Calculated properties

We ran LAK on r2SCAN geometries on an O atom (neighbours Ga at 1.83 Å (which has 4 O), Zn at 1.93 Å (3 O), In at 2.16 Å (6 O); 3.09 Å from the defect) at an O vacancy holding one H (charge -1; as H on metal; the missing O was bonded to 2 In, 1 Ga and 1 Zn; nearest metals Zn at 1.9 Å, In at 2.0 Å, In at 2.5 Å, Ga at 2.6 Å and Zn at 3.2 Å) in amorphous oxide with a metal composition of In:Ga:Zn = 2:1:2 (remark: such values missed their lab check; a learned potential made the glass; metals trap two of the electrons, and in HSE06 such forms are almost never as stable as charge +1) and found that its quadrupole coupling C_Q of ¹⁷O is 3.54 MHz and its field-gradient asymmetry η is 0.66.
When an O atom (bonded to 1 In, 1 Ga and 1 Zn; 3.83 Å from the defect) at an O vacancy holding one H (charge -1; as H on metal; the missing O was bonded to 3 In and 1 Zn; nearest metals Zn at 1.7 Å, In at 2.1 Å, In at 2.4 Å, In at 2.5 Å and In at 3.5 Å) in amorphous In-Ga-Zn oxide (In:Ga:Zn = 3:1:2) is calculated with LAK on r2SCAN geometries (remark: such values missed their lab check; a learned potential made the glass; it may ionize in a larger cell; metals trap two of the electrons, and in HSE06 such forms are almost never as stable as charge +1; the sign means little, as η is near 1), the quadrupole coupling C_Q of ¹⁷O is 4.67 MHz.
We ran LAK on r2SCAN geometries on an O atom (bonded to 2 In, 1 Ga and 1 Zn; 2.54 Å from the defect) at an O vacancy holding one H (charge +1; as H on metal; the missing O was bonded to 2 In, 1 Ga and 1 Zn; nearest metals Ga at 2.0 Å, In at 2.3 Å, Zn at 2.3 Å, In at 2.4 Å and Zn at 3.3 Å) in InGaZnO4 in the amorphous phase (remark: such values missed their lab check; a learned potential made the glass) and found that its quadrupole coupling C_Q of ¹⁷O is 2.03 MHz.
When an O atom (bonded to 2 In and 1 Ga; 3.15 Å from the defect) at an O vacancy holding two H (charge +2; as one H on metal and a hydroxyl; the missing O was bonded to 2 In and 2 Ga; nearest metals Ga at 1.8 Å, Ga at 2.2 Å, In at 2.4 Å, In at 2.5 Å and Zn at 3.5 Å) in amorphous oxide with a metal composition of In:Ga:Zn = 4:2:3 is calculated with HSE06 on r2SCAN geometries (remark: such values missed their lab check; a learned potential made the glass), the quadrupole coupling C_Q of ¹⁷O is 5.61 MHz.
We ran HSE06 on r2SCAN geometries on an O atom (bonded to 2 Ga and 1 Zn; 3.90 Å from the defect) at interstitial H (charge +1; as a hydroxyl; nearest metals Ga at 2.4 Å, Zn at 2.4 Å, Zn at 2.6 Å, Ga at 3.2 Å and Zn at 3.4 Å) in amorphous oxide with a metal composition of In:Ga:Zn = 1:3:6 (remark: such values missed their lab check; a learned potential made the glass) and found that its quadrupole coupling C_Q of ¹⁷O is 5.88 MHz.
When an O atom (bonded to 3 In and 1 Ga at 1.84 to 2.28 Å) in a-InGaO (In:Ga = 3:1) (pristine, quenched model 3) is calculated with HSE06 on r2SCAN geometries (remark: such values missed their lab check; a learned potential made the glass), the quadrupole coupling C_Q of ¹⁷O is -3.07 MHz.
We ran HSE06 on r2SCAN geometries on an O atom (bonded to 1 In, 1 Ga and 2 Zn at 1.94 to 2.18 Å) in amorphous In-Ga-Zn oxide (In:Ga:Zn = 1:1:2) (defect-free, quenched sample 3) (remark: such values missed their lab check; a learned potential made the glass) and found that its quadrupole coupling C_Q of ¹⁷O is 0.92 MHz.
We ran r2SCAN with semicore states on an O atom (bonded to 1 Ga and 3 Zn at 1.90 to 2.22 Å) in a-GaZnO (Ga:Zn = 1:1) (pristine, quenched model 1) (remark: such values missed their lab check; a learned potential made the glass) and found that its quadrupole coupling C_Q of ¹⁷O is -3.35 MHz.
When an O atom (bonded to 3 Ga; 2.69 Å from the defect) at an O vacancy holding one H (charge -1; as H on metal; the missing O was bonded to 3 Ga; nearest metals Ga at 1.3 Å, Ga at 1.8 Å, Ga at 2.5 Å, Ga at 3.0 Å and Ga at 3.1 Å) in Ga2O3 in the amorphous phase is calculated with DFT (r2SCAN) (remark: such values missed their lab check; a learned potential made the glass; metals trap two of the electrons, and in HSE06 such forms are almost never as stable as charge +1), the quadrupole coupling C_Q of ¹⁷O is 5.95 MHz and the field-gradient asymmetry η is 0.45.
We ran r2SCAN with semicore states on an O atom (bonded to 2 Ga and 1 Zn at 1.81 to 1.95 Å) in amorphous oxide with a metal composition of In:Ga:Zn = 4:1:1 (pristine, quenched model 2) (remark: such values missed their lab check; a learned potential made the glass) and found that its quadrupole coupling C_Q of ¹⁷O is 5.37 MHz.
We ran LAK on r2SCAN geometries on an O atom (bonded to 2 In and 1 Ga; 3.30 Å from the defect) at an O vacancy (charge 0; the missing O was bonded to 1 In, 1 Ga and 1 Zn; nearest metals In at 1.9 Å, Zn at 2.0 Å, Ga at 2.0 Å, Zn at 3.2 Å and Zn at 3.3 Å) in amorphous oxide with a metal composition of In:Ga:Zn = 1:1:4 (remark: such values missed their lab check; a learned potential made the glass; it may ionize in a larger cell) and found that its quadrupole coupling C_Q of ¹⁷O is 3.67 MHz.
We ran LAK on r2SCAN geometries on an O atom (bonded to 4 In; 2.73 Å from the defect) at an O vacancy holding two H (charge 0; as two H on metals; the missing O was bonded to 4 In; nearest metals In at 2.0 Å, In at 2.1 Å, In at 2.9 Å, In at 3.2 Å and In at 3.6 Å) in In2O3 in the amorphous phase (remark: such values missed their lab check; a learned potential made the glass; the structure isn't a minimum in HSE06) and found that its quadrupole coupling C_Q of ¹⁷O is -2.00 MHz.
We ran HSE06 on r2SCAN geometries on an O atom (bonded to 2 Ga and 2 Zn; to 1 In, 2 Ga and 1 Zn without the defect; 1.84 Å from the defect) at an O vacancy holding one H (charge -1; as H on metal; the missing O was bonded to 1 In, 2 Ga and 1 Zn; nearest metals Zn at 1.5 Å, Ga at 1.8 Å, Ga at 2.1 Å, Zn at 2.6 Å and In at 3.6 Å) in amorphous oxide with a metal composition of In:Ga:Zn = 2:3:1 (remark: such values missed their lab check; a learned potential made the glass; metals trap two of the electrons, and in HSE06 such forms are almost never as stable as charge +1) and found that its quadrupole coupling C_Q of ¹⁷O is 2.80 MHz.
When an O atom (bonded to 1 Ga and 3 Zn at 1.88 to 2.11 Å) in amorphous Ga-Zn oxide (Ga:Zn = 1:5) (defect-free, quenched sample 1) is calculated with DFT (r2SCAN) (remark: such values missed their lab check; a learned potential made the glass; the sign means little, as η is near 1), the quadrupole coupling C_Q of ¹⁷O is -2.87 MHz and the field-gradient asymmetry η is 0.91.
When an O atom (bonded to 1 In and 2 Ga; 3.14 Å from the defect) at an O vacancy holding one H (charge +1; as H on metal; the missing O was bonded to 2 In and 1 Ga; nearest metals Ga at 1.9 Å, In at 2.0 Å, In at 2.1 Å, Ga at 3.4 Å and In at 3.6 Å) in a-InGaO (In:Ga = 2:1) is calculated with HSE06 on r2SCAN geometries (remark: such values missed their lab check; a learned potential made the glass), the quadrupole coupling C_Q of ¹⁷O is 5.81 MHz.
We ran DFT (r2SCAN) on an O atom (bonded to 1 In, 1 Ga and 1 Zn; 3.27 Å from the defect) at an O vacancy holding two H (charge +2; as one H on metal and a hydroxyl; the missing O was bonded to 2 In and 1 Zn; nearest metals In at 1.9 Å, Zn at 2.3 Å, In at 2.6 Å, Ga at 2.9 Å and Ga at 3.3 Å) in amorphous oxide with a metal composition of In:Ga:Zn = 3:2:1 (remark: such values missed their lab check; a learned potential made the glass) and found that its quadrupole coupling C_Q of ¹⁷O is 6.17 MHz and its field-gradient asymmetry η is 0.21.
When an O atom (bonded to 4 In; 3.53 Å from the defect) at an O vacancy (charge 0; the missing O was bonded to 2 In and 2 Zn; nearest metals Zn at 1.7 Å, Zn at 1.8 Å, In at 2.4 Å, In at 2.7 Å and Zn at 2.7 Å) in amorphous In-Ga-Zn oxide (In:Ga:Zn = 5:1:3) is calculated with LAK on r2SCAN geometries (remark: such values missed their lab check; a learned potential made the glass), the quadrupole coupling C_Q of ¹⁷O is -1.14 MHz.
When an O atom (bonded to 2 In and 1 Ga; 2.37 Å from the defect) at interstitial H (charge -1; as H on metal; nearest metals In at 1.8 Å, Ga at 1.8 Å, In at 3.1 Å, Ga at 3.1 Å and In at 3.4 Å) in amorphous oxide with a metal composition of In:Ga:Zn = 3:1:1 is calculated with LAK on r2SCAN geometries (remark: such values missed their lab check; a learned potential made the glass; usually not the lowest form at this charge), the quadrupole coupling C_Q of ¹⁷O is 5.17 MHz.
When an O atom (neighbours Ga at 1.83 Å (which has 4 O), Ga at 1.92 Å (4 O), In at 2.12 Å (5 O); 3.94 Å from the defect) at an O vacancy (charge +2; the missing O was bonded to 1 In and 2 Ga; nearest metals Ga at 1.7 Å, Ga at 1.8 Å, In at 2.1 Å, Ga at 3.0 Å and Ga at 3.2 Å) in a-InGaO (In:Ga = 1:1) is calculated with DFT (r2SCAN) (remark: such values missed their lab check; a learned potential made the glass), the quadrupole coupling C_Q of ¹⁷O is 5.46 MHz and the field-gradient asymmetry η is 0.41.
We ran HSE06 on r2SCAN geometries on an O atom (bonded to 2 Ga; to 1 In and 2 Ga without the defect; 1.52 Å from the defect) at interstitial H (charge -1; as a hydroxyl; nearest metals Ga at 2.5 Å, Ga at 2.5 Å, Ga at 2.7 Å, Ga at 3.0 Å and Ga at 3.1 Å) in a-InGaO (In:Ga = 1:5) (remark: such values missed their lab check; a learned potential made the glass; metals trap two of the electrons, and in HSE06 such forms are almost never as stable as charge +1; includes a lasting rearrangement of the glass) and found that its quadrupole coupling C_Q of ¹⁷O is 4.40 MHz.
When an O atom (bonded to 2 In and 2 Ga at 1.86 to 2.19 Å) in amorphous oxide with a metal composition of In:Ga:Zn = 1:3:2 (pristine, quenched model 2) is calculated with r2SCAN with semicore states (remark: such values missed their lab check; a learned potential made the glass), the quadrupole coupling C_Q of ¹⁷O is -1.00 MHz.
When an O atom (bonded to 3 In; 3.35 Å from the defect) at an O vacancy holding one H (charge -1; as H on metal; the missing O was bonded to 4 In; nearest metals In at 1.9 Å, In at 2.1 Å, In at 2.3 Å, In at 2.6 Å and Zn at 3.1 Å) in a-InZnO (In:Zn = 1:1) is calculated with DFT (r2SCAN) (remark: such values missed their lab check; a learned potential made the glass; it may ionize in a larger cell; metals trap two of the electrons, and in HSE06 such forms are almost never as stable as charge +1), the quadrupole coupling C_Q of ¹⁷O is 5.19 MHz and the field-gradient asymmetry η is 0.54.